At the PBEsol ΔSCF on r2SCAN+rVV10 geometries level, a surface Ta atom (bonded to 10 Ta, and to 2 C of the adsorbate; 0.1 Å above the adsorbate-free surface's top heavy atom) beside reacted hexafluorobutadiene (split into 4 × F (on Ta) and C4F2 (on Ta)) on uncovered (110) face of tantalum (coverage 0.81 per nm²) (remark: its lab check passed, but had no case like this; other products may be lower) shows a Ta 4f7/2 core-level binding energy (CLBE, Fermi-level reference, aligned to one measured peak) of 22.12 eV and a Ta 4f7/2 chemical shift referenced to the substrate's own Ta 4f7/2 line of 0.55 eV.